With PW91, we obtain for the (100) surface of Mn2NiSi (space group I-4m2) (5.4 Å film) (remark: doubtful: it includes the strain energy of another functional's geometry) a surface energy of 2.31 J/m². Calculations on the (11-20) surface of Ga2CO (space group P3m1) (8.3 Å film) with PBE yield a surface energy of 1.04 J/m². With WC, we obtain for neutral v$_\text{N}$ (site 1 of 8) in GeSi$_2$N$_4$ (space group #6) (28-atom cell) a calculated widest gap near the Fermi level of 1.145 eV and a calculated gap between filled and empty levels of 0.047 eV. Calculations on ScGaF$_6$ (space group #148) with PBE yield a volume of 14.6 Å³ per atom. With rev-vdW-DF2, we obtain for ordered SnS$_{0.6}$Se$_{1.4}$ (space group #156) a lattice constant a of 3.812 Å. Calculations on Sb substituting for Se (site 6 of 6) in SnPt3S2Se6 (space group P3m1) (1 in 24) with r2SCAN+D3(BJ) yield a lattice constant a of 3.723 Å, a lattice constant c of 21.48 Å, a mean distance from the doped site to its 3 nearest neighbours of 2.639 Å and a change in volume per atom of -0.594 %. With PBE+D3(BJ), we obtain for ordered W$_{0.5}$Mo$_{0.5}$Se$_{1.5}$Te$_{0.25}$S$_{0.25}$ (space group #156) a mean electron effective mass of 0.70 electron masses. Calculations on Na$_3$BP$_2$ (space group #14) with PET-OMat-S (machine-learned potential) yield a formation energy of -0.35 eV per atom. With MACE-MPA-0 (machine-learned potential), we obtain for a sheet of HfSnS4 (space group C2/m) (1 layer) (remark: doubtful: it includes the strain energy of another functional's geometry) a formation energy of -0.93 eV per atom. With RPBE, we obtain for the (11-20) surface of YAlO3 (space group R-3c) (5.3 Å film) an ionization potential of 5.98 eV. Calculations on Cs$_2$SnPbCl$_3$Br$_3$ (space group #6) with PW91 yield a volume of 36.9 Å³ per atom. With PBE, we obtain for ordered Al$_{0.75}$In$_{0.25}$ (space group #221) a density of states within about 0.4 eV of the Fermi level of 0.451 states/eV per atom and an energy of mixing from Al and In in the Fm-3m structure of 157.1 meV/atom. With PBEsol, we obtain for the (11$\bar{2}$0) surface of ordered Mg$_{0.5}$Cd$_{0.5}$S$_{0.5}$Te$_{0.5}$ (space group #160) (8.6 Å film) an electron affinity of 3.99 eV. With PBEsol, we obtain for PdAu$_7$ (space group #225) a bulk modulus of 180 GPa. Calculations on neutral v$_\text{C}$ (site 3 of 3) in Zr$_4$MoC$_5$ (space group #166) (30-atom cell, from the pure elements) with PBE yield a formation energy of -0.72 eV. With revTPSS, we obtain for the (110) surface of zinc-blende HfC (space group F-43m) (3.6 Å film) (remark: doubtful: it includes the strain energy of another functional's geometry) a surface energy of 2.04 J/m². Experiment gives HfC (phase not stated) a mean surface energy of 2.13 J/m² (1723 K, multiphase equilibrium).